Simulation summary

| Formula | Space group | System | Method | Remark | Result |
|---|---|---|---|---|---|
| CuAlCl4 | P-42c | Mg on Al's site | r2SCAN with HSE06 band edges | further charges may be stable | emission width at 300 K (electron capture at charge 0) 0.36 eV |
| CuAl0.733Rh0.267O2 | R-3m | random alloy | DFT (r2SCAN) | - | formation energy -1.89 eV/atom |
| Ba2Ge(001) surface | Pnma, no. 62 | Ba-terminated, with Ge beneath | DFT (r2SCAN) | - | outer atoms move out from slab middle (Ba) -0.02 Å |
| gallium antimonide-I | - | Zn_Ga–Si_Sb complex | DFT (r2SCAN) | - | binding energy (positive if they attract) (Si_Sb(-1) + Zn_Ga(-1) → Si_Sb–Zn_Ga(-2)) -0.41 eV |
| SrIrIn2(100) surface | Cmcm, no. 63 | SrIrIn2-terminated, with SrIrIn2 beneath | DFT (r2SCAN) | - | outer atoms move out from slab middle (Sr) -0.04 Å; outer atoms move out from slab middle (Ir) -0.27 Å; outer atoms move out from slab middle (In) -0.03 Å |
| Ca2ZrO4 | Pbam, no. 55 | La_Ca | r2SCAN with HSE06 band edges | further charges may be stable | zero phonon line (hole capture at charge 0) 4.82 eV; relaxation energy (hole capture at charge 0) 0.98 eV; mean phonon energy (hole capture at charge 0) 65 meV; lower bound on the Huang Rhys factor (hole capture at charge 0) 15.0; classical barrier to nonradiative capture (hole capture at charge 0) 3.77 eV; emission peak if radiative (hole capture at charge 0) 3.84 eV |
| Mg3ZnSe4 | P-43m | Zn vacancy | r2SCAN+rVV10 with HSE06 band edges | - | zero phonon line (electron capture at charge -1) 1.41 eV; relaxation energy (electron capture at charge -1) 0.52 eV; mean phonon energy (electron capture at charge -1) 30 meV; lower bound on the Huang Rhys factor (electron capture at charge -1) 17.6; classical barrier to nonradiative capture (electron capture at charge -1) 0.38 eV; emission peak if radiative (electron capture at charge -1) 0.89 eV |
| LaTa3O9 | Pnma, no. 62 | Cl_O, 4c position, (x, y, z) = (0.44, 0.25, 0.52), growth chemical potentials minimizing the defect's E_form | r2SCAN with HSE06 band edges | - | formation energy with Fermi level at valence band top (charge +1) -1.17 eV; formation energy with Fermi level at valence band top (charge -1) 6.43 eV |